Crystal, System, Functional, Remark, Result
low-density a-InGaZnO4 (ρ = 5.24 g/cm³), "Zn atom (bonded to 4 O at 1.94 to 2.04 Å), defect-free, quenched sample 7", HSE06 on r2SCAN geometries, such values missed their lab check; a learned potential made the glass, ⁶⁷Zn quadrupole coupling constant (C_Q) -9.0 MHz
"amorphous mixed oxide of indium, gallium and zinc in the atomic proportions 1:1:2", "Zn atom (bonded to 5 O at 2.00 to 2.27 Å), defect-free, quenched sample 4", DFT (r2SCAN), such values missed their lab check; a learned potential made the glass, ⁶⁷Zn quadrupole coupling constant (C_Q) -12.9 MHz; η (EFG) 0.68
"amorphous mixed oxide of indium, gallium and zinc in the atomic proportions 4:2:3", "Zn atom (bonded to 4 O; 3.32 Å from the defect) at an O vacancy (charge +2; the missing O was bonded to 1 In, 1 Ga and 1 Zn; nearest metals Zn at 2.2 Å, In at 2.2 Å, Ga at 2.3 Å, Zn at 3.3 Å and In at 3.4 Å)", LAK on r2SCAN geometries, "such values missed their lab check; a learned potential made the glass; the sign means little, as η is near 1", ⁶⁷Zn quadrupole coupling constant (C_Q) 21.0 MHz
amorphous In-Zn oxide (In:Zn = 1:3), "Zn atom (bonded to 3 O and 1 H; to 4 O without the defect; 1.75 Å from the defect) at an O vacancy holding one H (charge +1; as H on metal; the missing O was bonded to 4 Zn; nearest metals Zn at 1.7 Å, Zn at 2.0 Å, Zn at 2.4 Å, Zn at 2.6 Å and Zn at 3.4 Å)", LAK on r2SCAN geometries, "such values missed their lab check; a learned potential made the glass; includes a lasting rearrangement of the glass; the sign means little, as η is near 1", ⁶⁷Zn quadrupole coupling constant (C_Q) -13.5 MHz
"amorphous mixed oxide of indium, gallium and zinc in the atomic proportions 1:1:4", "Zn atom (bonded to 4 O at 1.95 to 2.00 Å), defect-free, quenched sample 3", r2SCAN with semicore states, such values missed their lab check; a learned potential made the glass, ⁶⁷Zn quadrupole coupling constant (C_Q) 12.1 MHz
amorphous oxide of Ga and Zn in the atomic ratio 1:1, "Zn atom (bonded to 5 O at 1.95 to 2.23 Å), defect-free, quenched sample 1", LAK on r2SCAN geometries, such values missed their lab check; a learned potential made the glass, ⁶⁷Zn quadrupole coupling constant (C_Q) 13.8 MHz
"amorphous mixed oxide of indium, gallium and zinc in the atomic proportions 3:1:2", "Zn atom (bonded to 4 O at 1.91 to 2.21 Å), defect-free, quenched sample 1", DFT (r2SCAN), such values missed their lab check; a learned potential made the glass, ⁶⁷Zn quadrupole coupling constant (C_Q) -17.7 MHz; η (EFG) 0.86
"amorphous mixed oxide of indium, gallium and zinc in the atomic proportions 1:3:6", "Zn atom (bonded to 4 O; 2.92 Å from the defect) at interstitial H (charge +1; as a hydroxyl; nearest metals Zn at 2.5 Å, Zn at 2.7 Å, In at 2.7 Å, Zn at 2.7 Å and Ga at 2.8 Å)", LAK on r2SCAN geometries, such values missed their lab check; a learned potential made the glass; includes a lasting rearrangement of the glass, ⁶⁷Zn quadrupole coupling constant (C_Q) 21.6 MHz
"amorphous mixed oxide of indium, gallium and zinc in the atomic proportions 2:3:1", "Zn atom (bonded to 4 O; 3.53 Å from the defect) at an O vacancy (charge 0; the missing O was bonded to 1 In and 3 Ga; nearest metals In at 1.8 Å, Ga at 2.0 Å, Ga at 2.3 Å, Ga at 2.3 Å and Zn at 3.5 Å)", HSE06 on r2SCAN geometries, such values missed their lab check; a learned potential made the glass, ⁶⁷Zn quadrupole coupling constant (C_Q) 23.9 MHz
amorphous oxide of Ga and Zn in the atomic ratio 1:5, "Zn atom (bonded to 5 O at 1.95 to 2.28 Å), defect-free, quenched sample 1", LAK on r2SCAN geometries, such values missed their lab check; a learned potential made the glass, ⁶⁷Zn quadrupole coupling constant (C_Q) -26.7 MHz
amorphous In-Zn oxide (In:Zn = 1:1), "Zn atom (bonded to 4 O; 3.32 Å from the defect) at an O vacancy (charge 0; the missing O was bonded to 3 In; nearest metals In at 1.8 Å, In at 1.9 Å, In at 2.7 Å, Zn at 3.0 Å and Zn at 3.3 Å)", LAK on r2SCAN geometries, such values missed their lab check; a learned potential made the glass, ⁶⁷Zn quadrupole coupling constant (C_Q) 17.5 MHz